First-principles data

formula & space group & system & method & remark & γ_surf [J/m2] \\
\hline
TiMnCuS4 & Imma & (0 1 1)-oriented surface & r2SCAN & - & 0.60 \\
Pd3MnGe2 & Pmc2_1 & (1 2 1)-oriented surface & r2SCAN & - & 1.12 \\
VK3O4 & P2_13 & (2 2 1)-oriented surface & r2SCAN & perhaps lowered by a distortion & 0.38 \\
MoGeAs & C2/m & (2 0 -1)-oriented surface & r2SCAN & - & 1.18 \\
RhW & Pmma & (1 0 0)-oriented surface & PBEsol & - & 2.84 \\
NiLi2F4 & Imma & (1 0 1)-oriented surface & r2SCAN+U & - & 0.57 \\
Ti8Al4CN3 & P-3m1 & (10-10) surface & r2SCAN & - & 1.91 \\
Sc2CO & R-3m & (10-17) surface & r2SCAN+rVV10 & - & 1.81 \\
Nb2Fe3Co & P63/mmc & (10-10) surface & r2SCAN & - & 2.57 \\
Ru3Co & P6_3/mmc & (0001)-oriented surface, spin-restricted & LDA & - & 3.10 \\
Mn2LaP2 & I4/mmm & (0 0 1)-oriented surface & r2SCAN & - & 1.03 \\
TbAg3Te3 & R-3 & (2-1-13) surface & r2SCAN+rVV10 & - & 0.41 \\